DFT results

Compound & Space group & Case & Method & Remark & Result \\
\hline
hydrogen-passivated germanium (001) 2×1 surface at −3.0% strain parallel to the surface & - & reaction H* + H* → H2(g) (recombinative desorption; both atoms leave one Ge atom) with both atoms from the first of two neighbouring top atoms that aren't dimerised (GeH-H and GeH-H), cell cross-section 2.41 nm² parallel to the surface & rev-vdW-DF2//r²SCAN+rVV10 & not checked against measurements; includes a rearrangement after desorption & desorption energy E$_{des}$ (gaseous product) -0.25 eV \\
SiH2Br2 adsorbed on Si-terminated C54-TiSi2(111) & - & - & r²SCAN+rVV10//rev-vdW-DF2 & the same calculation in rev-vdW-DF2 missed its lab check on binding energies; some starts fell apart, so it may be short-lived & Gibbs adsorption energy within the harmonic approximation at 200 °C and 10 Pa 0.64 eV; Gibbs adsorption energy within the harmonic approximation at 300 °C and 10 Pa 0.90 eV; Gibbs adsorption energy within the harmonic approximation at 400 °C and 10 Pa 1.15 eV \\
aluminium antimonide & - & Sn$_{\mathrm{Al}}$, q = +1, defect density 1×10²⁰ cm⁻³, without phonon-carrier scattering & HSE06 (partly with r²SCAN force constants) + T-matrix and Boltzmann transport & the same calculation in r2SCAN missed its lab check on dopants that give free carriers; the defect's scattering is probably a little low & κ$_{lat}$ at 300 K with the defect modeled as a pure force-constant perturbation 56.9 W/m-K \\
an O vacancy with added F near the interface of amorphous HfO2 on amorphous InGaZnO4 & - & 5.7 Å into the amorphous HfO2 from interface 1 & r2SCAN meta-GGA & one site in one model; shallow levels aren't counted & charge state stable throughout the band gap of amorphous InGaZnO$_4$ 1 e \\
copper dialuminide & I4/mcm, #140 & freestanding 1.84 nm thick membrane with (110) surface orientation, made, 17 atomic layers, Al termination on both faces, as-cut d$_{12}$ = 1.35 Å to the subsurface Al layer, ordered H overlayer on the top face, coverage 4.9 atoms nm⁻² & r2SCAN meta-GGA & not checked against measurements & adsorption energy per H atom relative to ½ H$_2$ (negative = bound, no ZPE) -0.36 eV \\
two-atom system of uncharged Mo and I in free space & - & lowest-energy state found, zero impact parameter, as a function of c.m. collision energy & scalar-relativistic Hartree-Fock & not checked against measurements & minimum interatomic separation R$_{min}$ in a collision at 1 eV 2.178 Å; minimum interatomic separation R$_{min}$ in a collision at 3 eV 2.061 Å; minimum interatomic separation R$_{min}$ in a collision at 10 eV 1.843 Å; minimum interatomic separation R$_{min}$ in a collision at 30 eV 1.582 Å; minimum interatomic separation R$_{min}$ in a collision at 100 eV 1.265 Å; minimum interatomic separation R$_{min}$ in a collision at 300 eV 0.978 Å \\
gas-phase dissociation GeF4(NHMe2)⁺ (in loosely held pieces) → GeF4⁺ + HNMe2 & - & - & ωB97M-V//ωB97X-D3(BJ) & not checked against measurements & ΔE$_{diss}$(0 K) 6.76 eV \\
4H-carborundum & - & C$_{\mathrm{i}}$, 4H polytype, charge -1, Cs symmetry, local vibrational mode: the 3rd highest of 4, mostly of atoms other than the defect's C & r2SCAN meta-GGA & - & harmonic vibrational frequency 1027 cm-1; harmonic LVM frequency ω with ¹³C instead of ¹²C at one neighbour 1.43 Å from the defect C atom 1000 cm-1 \\
perovskite-phase NaTaO$_3$ & - & (001) epilayer, -2% equibiaxial strain, Pnma & DFT (PBEsol) & not checked against measurements & energy cost of straining the stress-free cell 44.2 meV per formula unit; average in-plane normal stress (positive in tension) -6.1 GPa \\
wurtzite Ga0.75Sc0.25N with Y on 8.33% of the cation sites & - & stress-free, one quasi-random Ga32Sc12Y4N48 cell & r²SCAN+rVV10 & not checked against measurements & a-axis lattice constant 3.327 Å; unit-cell edge c 5.199 Å \\
amorphous InGaZnO4 & - & O atom (bonded to 1 In and 2 Ga; 3.01 Å from the defect) at an O vacancy (charge +2; the missing O was bonded to 3 In and 1 Ga; nearest metals In at 2.2 Å, Ga at 2.2 Å, In at 2.4 Å, In at 2.9 Å and Zn at 3.5 Å) & r2SCAN meta-GGA & not checked against measurements; a learned potential made the glass; without the cell's charged background, about 0.2 eV higher per unit of positive charge; with the core hole its sign may differ & initial-state contribution to the O 1s binding energy shift from the average over O atoms in the defect-free film 0.27 eV; change in the atom's initial-state O 1s binding energy on introducing the defect 0.12 eV \\
ZrO$_2$ (Pca2₁) doped with Ge at 6.25% of the cation sublattice & - & (001) film, +1% biaxial strain, Zr$_{30}$Ge$_2$O$_{64}$ SQS cell, single domain, axis 1 = long axis, axis 3 ∥ P (fluorite reference) & r2SCAN meta-GGA & not checked against measurements & stiffness coefficient C44 75 GPa; stiffness coefficient C55 36 GPa; stiffness coefficient C66 78 GPa \\
gaseous IrMe2 & - & name: dimethyliridium & binary-encounter-Bethe (BEB) theory on Hartree-Fock orbitals with an ωB97M-V threshold & not checked against measurements; Hartree-Fock's electronic state may differ from DFT's & Maxwellian electron-impact ionization rate coefficient at T$_e$ = 2 eV 5.1e-16 m³/s; Maxwellian electron-impact ionization rate coefficient at T$_e$ = 3 eV 3.5e-15 m³/s; Maxwellian electron-impact ionization rate coefficient at T$_e$ = 5 eV 2e-14 m³/s; Maxwellian electron-impact ionization rate coefficient at T$_e$ = 10 eV 9.7e-14 m³/s \\
lead zirconate titanate 50/50 & R3m, #160 & H$_{\mathrm{O}}$, site 9b, coordination 1 Ti + 1 Zr, d$_{avg}$ = 2.05 Å & DD-RSH-CAM & the carriers may be the host's own; a charge may not be stable; this method missed its lab check & acceptor ionization energy (0/-1) 4.16 eV; (0/-1) defect level below the bottom of the conduction band 0.23 eV \\
a-Si$_3$N$_4$ slab terminated by NH$_2$ (4.3 nm⁻²) and NH (4.3 nm⁻²) & - & dicarbonyl(cyclopentadienyl)(ethyl)ruthenium adsorbed on a full inhibitor layer of acetylacetone (enol) (bound by Hacac + NH2* → C5H7O2* + NH3; 3.4 per nm²), cell footprint 1.16 nm² & r²SCAN+rVV10 & one patch of a glass that a learned potential made; the slab has a lower form & closest approach of the molecule's H to any inhibitor O atom 2.37 Å; vertical position of the precursor's Ru atom relative to the topmost non-hydrogen atom of the unperturbed layer, positive above 2.2 Å; Bader charge of the adsorbate -0.01 e \\
the reaction HCl* + O* → OH* + Cl* on Al/Ni-terminated NiAl(110) & - & - & optB88-vdW//rev-vdW-DF2 & not checked against measurements & Δ$_r$E for separately adsorbed species -0.67 eV \\
zirconium(IV) silicate & I4$_1$/amd, #141 & V$_{\mathrm{Si}}$, charge -1, spin 1/2, about C1 symmetry, nucleus: O with 1 O at 1.31 Å, part of the defect and with the most spin & r²SCAN on HSE06 geometries & the state is in doubt & ¹⁷O quadrupolar coupling constant C$_Q$ 18.5 MHz; spin density integrated over the atom's Voronoi cell 0.646 electrons \\
CHNH$_2$ adsorbed on the Si-terminated TiSi(210) surface (b < c < a) & - & - & RPBE//rev-vdW-DF2 & the same calculation in rev-vdW-DF2 missed its lab check & ΔE$_{form}$ with CH$_4$, NH$_3$ and H$_2$ gases as the energy reference 1.49 eV \\
Ni(C$_2$H$_5$)Cl* + H* -> NiCl* + C$_2$H$_6$* on Ni (111) & - & - & harmonic transition-state theory on optB88-vdW//rev-vdW-DF2 & the same calculation in rev-vdW-DF2 missed its lab check on barriers; the saddle is only one stage's, and another may be higher; DFT didn't follow the whole path & log10 of the forward rate constant in site⁻¹ s⁻¹ at 200 °C and unit coverages 7.9; log10 of the forward rate constant in site⁻¹ s⁻¹ at 300 °C and unit coverages 8.9; log10 of the forward rate constant in site⁻¹ s⁻¹ at 400 °C and unit coverages 9.6; log10 of the reverse rate coefficient in s⁻¹ per surface site at 300 °C, for unit coverages of the reacting species 9.5 \\
Heusler AlHfNi$_2$ & - & at the r2SCAN equilibrium geometry & HSE06 + Boltzmann transport with a constant mean free path & the same calculation in r2SCAN missed its lab check; the mean Hall coefficient's sign depends on the scattering that is assumed & normal Hall coefficient at 295 K (low field, negative for n-type conduction) 0.073 ×10⁻¹⁰ m³/C \\
aqueous half-reaction [MoO3(OH)]⁻ + H2O + H⁺ + e⁻ ⇌ [MoO(OH)4]⁻ & - & - & r²SCAN-D4/SMD//B3LYP-D4 with 12 explicit outer waters & the method's mean absolute error on like measurements is 0.30 V & standard reduction potential vs. SHE -0.42 V \\
monoclinic ZrO2 & P21/c & Os on Zr's site, net spin 1 μB at charge -1 and 0 μB at charge -2 & DD-r²SCAN & such values missed their lab check & relaxation energy in charge state -1, from the equilibrium geometry of charge state -2 1.18 eV; S$_{HR}$ in charge state -1, from the geometry of charge state -2 36; effective phonon energy ħΩ in charge state -1, along the -1/-2 configuration coordinate 27 meV; relaxation energy in charge state -2, from the equilibrium geometry of charge state -1 0.97 eV; S$_{HR}$ in charge state -2, from the geometry of charge state -1 34; effective phonon energy ħΩ in charge state -2, along the -1/-2 configuration coordinate 23 meV \\
ZnO & P63mc & Frank–Shockley partial, Burgers vector 1/6⟨2-203⟩, line along ⟨11-20⟩, fault plane (0001), lowest core structure found, dipole array with cores 13 Å apart & r2SCAN meta-GGA & not checked against measurements & d$_{min}$(Zn-O) at the O core 1.86 Å; largest Zn–O bond distance at the O core 2.13 Å \\
gas-phase abstraction Cu(iPr-amd) + H → Cu(CH3CH(CH3)NC(CH3)NC(CH3)CH3) + H2 & - & iPr-amd: N,N'-diisopropylacetamidinate & transition-state theory with Eckart tunneling on ωB97M-V//ωB97X-D3(BJ) & not checked against measurements; in ωB97M-V at 300 °C it's limited by collisions, so only an upper bound; overstated, as the saddle lies below the reactants & log₁₀ of the rate coefficient in cm³ molecule⁻¹ s⁻¹ at 100 °C in the high-pressure limit -8.7; log₁₀ of the rate coefficient in cm³ molecule⁻¹ s⁻¹ at 200 °C in the high-pressure limit -8.6; log₁₀ of the rate coefficient in cm³ molecule⁻¹ s⁻¹ at 300 °C in the high-pressure limit -8.6; log₁₀ of the rate coefficient in cm³ molecule⁻¹ s⁻¹ at 400 °C in the high-pressure limit -8.5 \\
alpha-Al2O3 & R-3c & Si on Al's site next to a vacancy of O, charge +1 & r2SCAN meta-GGA & such values missed their lab check, which had only other elements & ΔE$_B$(Al 2p) w.r.t. perfect bulk (initial-state approx., 1 atom, 2.2 Å from defect center) 0.48 eV; ΔE$_B$(Al 2p) w.r.t. perfect bulk (initial-state approx., 1 atom, 2.4 Å from defect center) 0.64 eV; ΔE$_B$(Al 2p) w.r.t. perfect bulk (initial-state approx., 1 atom, 2.7 Å from defect center) 0.50 eV; ΔE$_B$(Al 2p) w.r.t. perfect bulk (initial-state approx., 1 atom, 3.2 Å from defect center) 0.36 eV \\
amorphous SiO2 with 4.1 OH per nm² & - & tris(acetylacetonato)iridium adsorbed on a full inhibitor layer of (dimethylamino)trimethylsilane (bound by SiMe3(NMe2) + H* → SiC3H9* + C2H7N; 2.8 per nm²), 1.45 nm² cell, gas at 10 Pa & transition-state theory on rev-vdW-DF2//r²SCAN+rVV10 & not checked against measurements; crowded by its periodic images; one patch of a glass that a learned potential made; the slab has a lower form; with estimated vibrations & log₁₀ of the equilibrium fractional surface coverage of the undissociated molecule at 250 °C, reactions excluded -8.4 \\
[Ba(OH)(H$_2$O)$_7$]⁺ in aqueous solution & - & distorted dodecahedral, singlet & B3LYP-D4/C-PCM with no outer waters & - & Ba–OH distance 2.615 Å; minimum Ba–O(H2O) bond distance 2.809 Å; maximum Ba–O(water) bond length 3.037 Å \\
RuAl(110) (clean surface) & - & C atom (bonded to H, O and 2 C) of intact adsorbed AlMe2(OiPr), surface coverage 1.00 nm⁻² & r²SCAN ΔSCF on r²SCAN+rVV10 geometries & not checked against measurements; at best metastable, as a reacted form is lower & core-level C 1s binding-energy shift (relative to C bonded to H, O and 2 C in gaseous AlMe2(OiPr), after adding the adsorbate-free surface's work function) -0.51 eV; initial-state part of the C 1s shift (relative to C bonded to H, O and 2 C in gaseous AlMe2(OiPr), after adding the adsorbate-free surface's work function) 1.57 eV; final-state (screening) part of the C 1s shift (relative to C bonded to H, O and 2 C in gaseous AlMe2(OiPr), after adding the adsorbate-free surface's work function) -2.08 eV \\
h-BN & P63/mmc & Bi on B's site & DD-RSH-CAM & - & highest thermodynamically stable charge state 1 e; minimum stable charge state -2 e \\
one added water molecule (whole or as two hydroxyls) in amorphous In-Zn oxide (In:Zn = 5:1) & - & at a site beside a void where it rests at charge 0 as two hydroxyls, with O bonded to In at 2.25 Å, In at 2.33 Å, In at 2.36 Å, and O bonded to In at 2.18 Å, In at 2.28 Å, In at 2.35 Å & HSE06 hybrid DFT & a learned potential made the glass; not checked against measurements, and a related check on crystals missed; one site in one model & ΔE(molecule → 2 OH) -1.21 eV \\
reaction MoH2Cp2* → MoH2(Cp)* + (Cp)* on Mo(110) precovered with 11.4 O per nm² & - & 1.75 nm² of surface per periodic cell & RPBE//rev-vdW-DF2 & the layer has a lower arrangement that the search missed; the barrier may be far too high, as the path may not begin at the reactant's lowest pose; the clean surface was searched harder than the layer; it binds differently on the clean surface & difference in gas-referenced transition-state energy between the covered and clean surfaces (covered − clean) 4.90 eV \\
Zn incorporated at one Si lattice site in the surface plane of CoSi(100) with mixed Co–Si termination & - & - & rev-vdW-DF2 & this method missed its lab check on pure metals & segregation energy E$_{seg}$ with respect to the same type of site at a depth of 4.4 Å (negative if this site is favoured) -0.25 eV \\